First-principles data

Compound & Case & Functional & Average relative displacement of anions and cations on polarization reversal [Å] & Path-averaged effective charge of an anion [e] \\
\hline
indium-doped wurtzite AlN (33.3% of cation sites) & (0001) epitaxial film, biaxial strain of -1%, alloy modelled by one Al$_{32}$In$_{16}$N$_{48}$ SQS, spatially uniform P reversal passing through hexagonal BN-like layers & r2SCAN+rVV10 & 1.297 & -2.94 \\